{"formula": "Ge2Si3C2", "sg": "R3m, #160", "case": "under an applied pressure of 4 GPa", "xc": "GFN1-xTB (tight binding)", "atomic volume [Å3/atom]": 15.8}
{"formula": "I3F", "sg": "Cmc2_1, #36", "xc": "rVV10", "remark": "without LO-TO splitting", "highest optical phonon frequency at Γ [cm-1]": 334}